First-principles data

Formula, Space group, Method, Result
TaVFe2P2, Pmn21, r2SCAN, average distance from Ta to its 15 nearest neighbors 2.760 Å
monoclinic ordered HfTa0.5Nb1.5WSi2, Pm, r2SCAN, average distance from Ta to its 15 nearest neighbors 3.029 Å; average distance from Nb to its 15 nearest neighbors 3.030 Å
Ta2TiFe3As3, Amm2, PBEsol, average distance from Ta to its 15 nearest neighbors 2.864 Å